amorphous In-Ga-Zn oxide (In:Ga:Zn = 5:1:6), In atom (neighbours O at 2.13, 2.15, 2.15, 2.19 and 2.21 Å; nearest metal In at 3.29 Å; 5.07 Å from the defect) at an O vacancy holding one H (charge 0; as H on metal; the missing O was bonded to 1 In, 1 Ga and 1 Zn; nearest metals Ga at 2.0 Å, In at 2.1 Å, Zn at 2.5 Å, Zn at 3.3 Å and Zn at 3.7 Å) / HSE06 on r²SCAN geometries (remark: not checked against measurements; a learned potential made the glass; it may ionize in a larger cell; this method's Ga and In couplings were 30 to 70% too small in two measured radicals; the isotropic part lacks core polarization; this form is never the stable one in HSE06) / a_iso(¹¹⁵In) 64.0 MHz / principal hyperfine parameter Aii of ¹¹⁵In (smallest in magnitude) 62.4 MHz / middle eigenvalue of the In-115 hyperfine matrix (ordered by magnitude) 62.4 MHz / strongest principal hyperfine coupling to the indium-115 nucleus 67.1 MHz
OH-bearing amorphous SiO2 in reconstructed form, with HCl added at 4.1 per nm², recoil ejection of SiCl2 from the surface, SiCl2 given 24.4 eV along the outward surface normal as one unit, bound by 2 Si-O bonds, Si 2.29 Å beneath the top atom, 1.45 nm² cell, T = 0 K, one MD run, leaving fragment counted as the kicked atoms and any ligands that stayed on them, without those that detached / r²SCAN molecular dynamics (remark: a learned potential made the glass) / KE_⊥ of the departing fragment at 76.45 fs 5.36 eV / KE_⊥ of the departing fragment at 91.45 fs 4.80 eV / KE_⊥ of the departing fragment at 107.95 fs 4.79 eV
zinc-blende GaAs [F-43m, #216], boron–vacancy defect pair (B_Ga–Vac_As), charge 0, spin 1/2, about Cs symmetry, nucleus: As with 4 Ga at 2.44 to 2.50 Å, 6.59 Å from the atom with the most spin, mean of 2 alike / PBEsol on HSE06 geometries (remark: this charge is never the stable one; the isotropic part lacks core polarization; in a test radical the isotropic part was over 25% off the all-electron value) / ⁷⁵As isotropic hyperfine coupling constant a_iso 65.1 MHz / axial component T of the As-75 hyperfine tensor (A∥ = a_iso + 2T) 1.39 MHz
polar orthorhombic (Pca21) Hf0.75Zr0.25O2 with Mg on 3.12% of the cation sites and compensating vacancies on 1.56% of the O sites, stress-free, one quasi-random Hf23Zr8MgO63 cell / LDA / ⟨ε^S⟩, static relative permittivity 21.8 / clamped static relative permittivity along a (long axis) 19.3 / static dielectric constant along b at fixed strain 23.5 / clamped static relative permittivity along the polar axis c 22.6
a Si vacancy near the interface of SiO2 on relaxed Si0.5Ge0.5(001), 1.8 Å into the Si0.5Ge0.5 from interface 2, at a site bonded to 1 Ge + 1 O + 2 Si / HISS (remark: one site in one model; the defect moves or rebonds away from this site; includes a wider rearrangement of the stack; not converged with the cell's size; the same calculation in HSE06 missed its lab check) / Et − Ev (+1/0), Si0.5Ge0.5 0.37 eV
amorphous InGaZnO_x (In/Ga/Zn molar ratio 1/2/1), O atom (bonded to 1 In and 2 Ga; 3.63 Å from the defect) at an O vacancy holding two H (charge 0; as two H on metals; the missing O was bonded to 1 In, 1 Ga and 1 Zn; nearest metals Zn at 1.8 Å, Ga at 2.1 Å, In at 2.6 Å, Ga at 3.1 Å and Ga at 3.2 Å) / LAK on r²SCAN geometries (remark: such values missed their lab check; a learned potential made the glass) / ¹⁷O quadrupole coupling constant (C_Q) -3.14 MHz
[Cr(C3H4N2)2(H2O)4]³⁺ in aqueous solution, octahedral, quartet, ligand bound by 2 ring N, protonated at ring N ×2; ligand, in any protonation state: imidazole / B3LYP-D4/C-PCM with no outer waters / bond length d(Cr–N) to the ligand's ring donor atom 2.010 Å / shortest chromium–water bond length 2.008 Å / longest Cr–O(H2O) bond 2.037 Å
2-atom Zn cluster on β-Si3N4(10-10) with 4.5 NH2 and 4.5 NH per nm², putative global minimum, unreacted with the surface / PBEsol (remark: the same calculation in r2SCAN+rVV10 missed its lab check) / energy gain per atom on clustering of isolated adatoms (positive if clustering is favorable) 0.09 eV / ΔE for detaching one adatom to infinite separation on the surface 0.18 eV / E/atom above the bulk metal 1.38 eV / per-atom atomisation energy of the adsorbed cluster into gas-phase atoms, leaving the clean slab 0.20 eV
single Cu adatom on the Ta(110) surface alloy with 25 at.% Bi in the outermost layer / RPBE (remark: not checked against measurements; the adatom is metastable, as it's lower once it enters or rearranges the surface; probably depends on the cell's size; the added element's arrangement is assumed) / ΔE_hop, easy direction 0.706 eV
pristine (001) facet of monoclinic-phase HfO2, ordered monolayer of the carboxylic acid C7HF5O2 (R-COOH → RCOO* + H*, R = pentafluorophenyl, H* on a surface anion), 1.9 × 10¹⁴ molecules/cm², 1 per cell / optB88-vdW on rev-vdW-DF2 geometries (remark: this kind of calculation missed its lab check; such changes were mostly too negative; the surface may rebuild to a lower form; the reference surface relaxed to a lower form) / ΔWF upon coating (vacuum-level offset, band bending not included) -0.96 eV
Mo [Im-3m, #229], interstitial-substitutional C-S pair (S on the Mo site), 108-site supercell, pair distance 2.79 Å, no shared host neighbors, C coordinated to 5 Mo / RPBE on rescaled r²SCAN geometries (remark: not checked against measurements; the interaction reaches far, so further shells and periodic images may matter; may not be converged with the k-mesh) / binding energy (positive for attraction) 0.042 eV
aqueous cleavage of the Ge-O bond of GeH2(GeH3)-OH (a cluster model of germanium) by HF with H3O⁺, with 3 extra water molecules treated explicitly, 1 mol L⁻¹ preassembled etchant, via an associative pathway / r²SCAN-D4/SMD//B3LYP-D4 (remark: this method missed its lab check) / ΔGRC relative to isolated reactants (T = 25 °C) 17.6 kJ mol⁻¹ / G_rel of the product complex (25 °C, reference: infinitely separated reactants) 2.7 kJ mol⁻¹
CH3OH(a) → CH3O(a) + H(a) on HfN(100)-Hf/N / rev-vdW-DF2 (remark: this method missed its lab check) / intrinsic activation energy of the surface step, from the adsorbed reactant 0.35 eV / transition-state level on the energy profile, with the gas-phase reactant as zero -0.55 eV
single Au adatom at a close-packed step on the Ni(100) surface / transition-state theory on r²SCAN+rVV10 with RPBE's prefactor (remark: this method missed its lab check on barriers) / per-path rate constant for interlayer hopping down the step at 25 °C 0.00012 s⁻¹ / per-path rate constant for interlayer hopping down the step at 100 °C 0.21 s⁻¹ / per-path rate constant for interlayer hopping down the step at 250 °C 1000 s⁻¹ / per-path rate constant for interlayer hopping down the step at 400 °C 120000 s⁻¹
amorphous In-Ga-O with In:Ga = 3:1, O atom (bonded to 4 In; 1.87 Å from the defect) at interstitial H (charge +1; as a hydroxyl; nearest metals In at 2.6 Å, Ga at 2.6 Å, Ga at 2.7 Å, In at 2.9 Å and In at 2.9 Å) / LAK on r²SCAN geometries (remark: such values missed their lab check; a learned potential made the glass; the sign means little, as η is near 1) / ¹⁷O quadrupole coupling constant (C_Q) -4.40 MHz
interstitial B atom at the Ti(0001)/CoSi2(111) coincidence interface with Si termination on the CoSi2 side, 1 solute per 0.86 nm², 7:12 surface unit cell match, twist angle 10.9°, Ti strain -2.2% and -2.2% / RPBE (remark: not checked against measurements; an idealized interface, with no sites tried inside the Ti; the partner has distorted; it's nearly two separate defects in one place; the interface was relaxed in a higher electronic state) / segregation energy from its most stable form, which pushes one Co off its site into an interstice, in bulk CoSi2 (negative if bound) (most stable site) -1.75 eV